DFT results

BLYP run on rhodium tantalum oxide (RhTaO4) (space group I4_1md, tetragonal), (110) facet, 4.7-Å-thick slab (remark: doubtful: it includes the strain energy of another functional's geometry) finished: surface energy = 0.96 J/m²
DFT (PBE) run on MnP-type NiSi (001), 5.5-Å-thick slab finished: work function = 4.26 eV [observed: NiSi (Pnma): work function = 4.84 eV (approximate value)]